tetragonal SrS$_2$ [I4/mcm, #140], As$_\text{S}$ defect by DD-RSH-CAM → (0/+) CTL above the VBM 0.16 eV, donor ionization energy (0/+) 2.84 eV, acceptor ionization energy (−/0) 1.19 eV, (−/0) CTL below the CBM 1.81 eV
tetragonal CaMnBi$_2$ [P4/nmm, #129], dilute-limit Al incorporation by r2SCAN+rVV10 (remark: it replaces Mn; with a chemical potential of -0.15 eV for the replaced atom) → ΔH$_{sol}$ (elemental solute reference) 0.46 eV